Simulation summary

1. silver cobalt selenide (AgCoSe4) [No. 10]: r2SCAN meta-GGA lightness (L*) 74, a* 6, CIE b* 3, C* value in CIELAB color space 6
2. lanthanum iridium carbide (LaIrC2) [No. 9]: r2SCAN meta-GGA lightness (L*) 72, a* 5, CIE b* 3, C* value in CIELAB color space 6
3. intermetallic Hf3IrGa3 [No. 63]: r2SCAN meta-GGA lightness (L*) 77, a* 1, CIE b* 6, C* value in CIELAB color space 6
4. intermetallic SrMg2Ag2 [No. 139]: r2SCAN meta-GGA lightness (L*) 94, a* -1, CIE b* 4, C* value in CIELAB color space 4
5. yttrium platinum silver germanide (Y2Pt3AgGe4) [No. 115]: r2SCAN meta-GGA lightness (L*) 72, a* 8, CIE b* 2, C* value in CIELAB color space 8
6. V4WRu3 [Pmmm]: r2SCAN meta-GGA lightness (L*) 82, a* 1, CIE b* -2, C* value in CIELAB color space 2
7. intermetallic YPdPtAl [No. 187]: r2SCAN meta-GGA lightness (L*) 75, a* 13, CIE b* 12, C* value in CIELAB color space 18
8. intermetallic Ta2WMn [No. 51]: r2SCAN meta-GGA lightness (L*) 80, a* -1, CIE b* 0.00, C* value in CIELAB color space 1
9. intermetallic Ba2Pt3InSn4 [No. 115]: r2SCAN meta-GGA lightness (L*) 78, a* 2, CIE b* 11, C* value in CIELAB color space 12
10. intermetallic Mg4InGa3 [No. 123]: r2SCAN meta-GGA lightness (L*) 87, a* 30, CIE b* -2, C* value in CIELAB color space 30
11. SrPt2Ga2 [I4/mmm]: r2SCAN meta-GGA lightness (L*) 83, a* 2, CIE b* 14, C* value in CIELAB color space 14
12. TbIrGe [Pnma]: r2SCAN meta-GGA lightness (L*) 71, a* -2, CIE b* 0.00, C* value in CIELAB color space 2
13. intermetallic Nb3Ni [No. 65]: r2SCAN meta-GGA lightness (L*) 84, a* 2, CIE b* 9, C* value in CIELAB color space 9
14. intermetallic Y2CuSn4 [No. 38]: r2SCAN meta-GGA lightness (L*) 79, a* 0.00, CIE b* 2, C* value in CIELAB color space 2
15. scandium ruthenium germanide (Sc3Ru2Ge) [No. 123]: r2SCAN meta-GGA lightness (L*) 76, a* 3, CIE b* 4, C* value in CIELAB color space 5
16. calcium iridium germanide (CaIrGe2) [No. 71]: r2SCAN meta-GGA lightness (L*) 73, a* 1, CIE b* 7, C* value in CIELAB color space 7
17. strontium cobalt phosphide (SrCoP) [No. 129]: r²SCAN+rVV10 lightness (L*) 70, a* 3, CIE b* 2, C* value in CIELAB color space 4
18. Y3Cu4Ga2 [C2/m]: r2SCAN meta-GGA lightness (L*) 81, a* -1, CIE b* 24, C* value in CIELAB color space 24
19. Mg4InGa [C2/m]: r2SCAN meta-GGA lightness (L*) 94, a* -1, CIE b* -1, C* value in CIELAB color space 1
20. intermetallic Pt2AuIn2 [No. 71]: r2SCAN meta-GGA lightness (L*) 75, a* 1, CIE b* -4, C* value in CIELAB color space 4
21. intermetallic Zr2Cd [No. 139]: r2SCAN meta-GGA lightness (L*) 79, a* 3, CIE b* -2, C* value in CIELAB color space 4
22. intermetallic YSc2Al9 [No. 123]: r2SCAN meta-GGA lightness (L*) 83, a* -2, CIE b* 0.00, C* value in CIELAB color space 2
23. nickel niobium antimonide (Ni2NbSb) [No. 194]: r2SCAN meta-GGA lightness (L*) 78, a* 2, CIE b* 0.00, C* value in CIELAB color space 2
24. Sc5MgZn4 [P4/mmm]: r2SCAN meta-GGA lightness (L*) 77, a* 0.00, CIE b* 5, C* value in CIELAB color space 5